DFT results

formula & case & theory & remark & result \\
\hline
oxygen impurity at the CSL Σ5 (310)[001] symmetric tilt boundary in fcc iridium & most stable interstitial site, one solute atom per 0.94 nm² & DFT-r2SCAN & this method missed its lab check & segregation energy from a substitutional site in bulk Ir (negative if bound) -1.51 eV \\
Sn at the coincidence interface of Ir(111) with O-terminated α-quartz SiO2(0001) & one solute atom per 0.83 nm², matched at 13:4 surface cells, rotated by 13.9°, SiO2 strained by -0.4% and -0.4% & DFT-r2SCAN & not checked against measurements; an idealized interface, with no sites tried inside the SiO2; the partner has distorted & segregation energy from a substitutional site in bulk Ir (negative if bound) (most stable site) -2.14 eV \\
P at the Ir(111)/α-Al2O3(0001) coincidence interface with Al-terminated α-Al2O3 & one solute atom per 0.77 nm², matched at 3:1 surface cells, rotated by 30°, Al2O3 strained by -1.1% and -1.1% & DFT-PBEsol & not checked against measurements; an idealized interface, with no sites tried inside the Al2O3; the cell's two interfaces act on each other across the thin layer & segregation energy from a substitutional site in bulk Ir (negative if bound) (most stable site) -1.30 eV \\
Ru at the Ir(111)/TaN(0001) coincidence interface with Ta-terminated WC-type TaN & substituting on the most compressed Ir site, one solute atom per 1.02 nm², matched at 16:13 surface cells, rotated by 13.9°, TaN strained by 2.7% and 2.7% & DFT-r2SCAN & not checked against measurements; an idealized interface, with no sites tried inside the TaN & segregation energy from a substitutional site in bulk Ir (negative if bound) 0.05 eV \\
Mo at the coincidence interface of Ir(111) with bcc Ta(110) & substituting on the most open Ir site, one solute atom per 0.77 nm², matched at 6:5 surface cells, rotated by 19.5°, Ta strained by 0.8% and -1.3% & DFT-r2SCAN & not checked against measurements; an idealized interface, with no sites tried inside the Ta & segregation energy from a substitutional site in bulk Ir (negative if bound) 0.97 eV \\
Ta at the Ir(111)/β-Si3N4(0001) coincidence interface & substituting on the most open Ir site, one solute atom per 1.60 nm², matched at 25:3 surface cells, rotated by 30°, Si3N4 strained by 3.2% and 3.2% & DFT-r2SCAN & not checked against measurements; an idealized interface, with no sites tried inside the Si3N4 & segregation energy from a substitutional site in bulk Ir (negative if bound) 0.12 eV \\